An In atom (neighbours O at 2.09, 2.10, 2.20, 2.20, 2.20 and 2.49 Å; nearest metal Ga at 3.12 Å) in amorphous InGaZnO4 of low density (5.53 g/cm³) (defect-free, quenched sample 1) was studied in r²SCAN ΔSCF (remark: not checked against measurements; a learned potential made the glass), where its core-electron binding energy shift ΔCEBE of In 3d from the In mean in the defect-free film equals -0.13 eV.